First-principles data

magnesium oxide (space group Fm-3m), Sc_Mg–V_Mg pair, charge 0, spin 1/2, about Cs symmetry, nucleus: O with 6 Mg at 2.08 to 2.14 Å, 2.93 Å from the atom with the most spin | HSE (remark: HSE06, which gave the structure, may spread the hole too far) | ¹⁷O HFC principal value A_ii (lowest in magnitude) 3.03 MHz | ¹⁷O principal hyperfine coupling constant (middle by magnitude) 3.06 MHz | principal component of A(¹⁷O) with the largest absolute value -13.3 MHz | core spin-polarisation contribution to A_iso(¹⁷O) 4.40 MHz
polar orthorhombic (Pca21) Hf0.5Zr0.5O2 with Sr on 3.12% of the cation sites and compensating vacancies on 1.56% of the O sites, Zr16Hf15SrO63 SQS supercell, one configuration, matched to the polar phase's (001) plane at -2% biaxial strain, own lowest-energy orientation | DFT-LDA (remark: not checked against measurements) | ΔE vs. polar Pca21 film -24.5 meV per formula unit
reaction Al(acac)(CH3)* → Al(acac)* + CH3* on Al-terminated NiAl(100), acac: acetylacetonate | optB88-vdW//rev-vdW-DF2 (remark: the same calculation in rev-vdW-DF2 missed its lab check) | activation barrier relative to the adsorbed reactant 1.37 eV
wurtzite polymorph of Zn0.67Mg0.33O with S substituting for 8.33 of every 100 anions, zero stress, one Zn32Mg16O44S4 SQS supercell, best unconstrained minimum-energy path found for switching 48 f.u. | HSE06 on r²SCAN+rVV10 geometries (remark: not checked against measurements) | activation barrier for ferroelectric switching 49.7 meV per formula unit
Ge(111) with a monolayer of H (one on each outermost Ge atom), etch step (*Ge)2GeF2 → the surface without it + GeF2(g) (GeF2 leaving; once the site has reacted with 1 HF), computational cell spanning 1.25 nm² in the surface plane | HSE06-D3(BJ)//r²SCAN+rVV10 (remark: its k-points omit Γ, so the gap may be too wide; the saddle covers only part of the step; the saddle may be that of another motion) | theoretical thin-slab energy gap at the reaction saddle point, taking surface states into account 0.55 eV
amorphous indium zinc oxide with an atomic In:Zn ratio of 5:1, In atom (bonded to 6 O; 3.92 Å from the defect) at an O vacancy with one H 3.7 Å away (charge -1; as H on metal; the missing O was bonded to 3 In; the metals nearest to the vacant site are In at 1.9 Å, In at 2.0 Å, In at 2.4 Å, In at 2.7 Å and Zn at 4.0 Å) | LAK on r²SCAN geometries (remark: such values missed their lab check, which had only other elements; a learned potential made the glass; the structure isn't a minimum in HSE06; it may ionize in a larger cell; metals trap two of the electrons, and in HSE06 such forms are almost never as stable as charge +1) | ¹¹⁵In quadrupolar coupling constant C_Q 137 MHz
clean monoclinic ZrO2(-111) surface, surface O atom (bonded to 3 Zr, and to W of the adsorbate; 0.3 Å below the adsorbate-free surface's top heavy atom) beside intact adsorbed WF6, at a coverage of 0.75/nm² | PBEsol ΔSCF on r²SCAN+rVV10 geometries (remark: its lab check passed, but had no case like this; at best metastable, as a reacted form is lower) | E_B(O 1s) (adsorbate-free surface E_vac = 0, calibrated to one experimental line) 536.96 eV | O 1s CLS relative to the substrate component 1.62 eV
amorphous SiO2 (4.1 F nm⁻²), ligand transfer F* + SOCl2 → Cl* + SOFCl, which hands Cl to a top Si atom (originally bonded to 3 O and 1 F), simulation cell with a 1.45 nm² cross-section parallel to the surface | ωB97M-V//r²SCAN+rVV10 (remark: r2SCAN+rVV10 missed its lab check on barriers; one patch of a glass that a learned potential made; the surface is metastable, as it has a lower form) | ΔE‡ relative to the adsorbed state 2.44 eV | apparent activation barrier relative to the separated reactants 1.95 eV | transition-state energy relative to the adsorbed products 2.00 eV | overall activation barrier including product desorption (maximum energy increase from any state to a subsequent one) 2.44 eV